Within r2SCAN, YTiSi [P4/nmm] is found to have a largest atomic moment of 0.70 μB, a magnetisation of 0.09 T and a size of the spin polarisation at Fermi level of 31 %.
NiVO(PO₄) [C2/c] was studied in r2SCAN+U, where its largest atomic moment equals 1.72 μB and its magnetisation equals 0.53 T.
Within r2SCAN+U, LiV2O5 [P1] (remark: the magnetic order is undecided) is found to have a largest atomic moment of 0.71 μB, a magnetisation of 0.13 T and a lead of parallel spins over the best other order of 0.0 meV per magnetic atom.
Lu₂Mg₃Co₂ [Cmmm] was studied in r2SCAN, where its largest atomic moment equals 1.42 μB, its magnetisation equals 0.00 T, its size of the spin polarisation at Fermi level equals 0.0 % and its lead of parallel spins over the best other order equals -32 meV per magnetic atom.
Within r2SCAN+U, In₂V₂O₇ [C2] is found to have a largest atomic moment of 0.76 μB, a magnetisation of 0.13 T and a lead of parallel spins over the best other order of 3 meV per magnetic atom.
MnInSn [P4/nmm] was studied in PBE, where its largest atomic moment equals 3.36 μB, its magnetisation equals 0.00 T, its size of the spin polarisation at Fermi level equals 0.0 % and its lead of parallel spins over the best other order equals -40 meV per magnetic atom.
MnFeNiAs [Cmcm] was studied in r2SCAN (remark: the magnetic order is undecided), where its largest atomic moment equals 3.77 μB, its magnetisation equals 0.00 T, its size of the spin polarisation at Fermi level equals 0.0 % and its lead of parallel spins over the best other order equals -36.6 meV per magnetic atom.
Within r2SCAN, Ni5Be2Al [P4/mmm] is found to have a largest atomic moment of 0.15 μB, a magnetisation of 0.06 T, a size of the spin polarisation at Fermi level of 54 % and a lead of parallel spins over the best other order of 1 meV per magnetic atom.
Ti₂O₃F [Amm2] was studied in r2SCANh, where its largest atomic moment equals 0.65 μB, its magnetisation equals 0.00 T and its lead of parallel spins over the best other order equals -88 meV per magnetic atom.
Within HSE06, NaFeIr2O8 [P2/c] is found to have a largest atomic moment of 3.97 μB and a magnetisation of 0.00 T.
Within r2SCAN+U, MnRu₂O₆ [P4₂/mnm] is found to have a largest atomic moment of 3.17 μB, a magnetisation of 0.00 T, a size of the spin polarisation at Fermi level of 0.0 % and a lead of parallel spins over the best other order of -47 meV per magnetic atom.
Within r2SCAN, KGdPt₄ [F-43m] is found to have a largest atomic moment of 7.10 μB, a magnetisation of 0.74 T, a size of the spin polarisation at Fermi level of 27 % and a lead of parallel spins over the best other order of 17 meV per magnetic atom.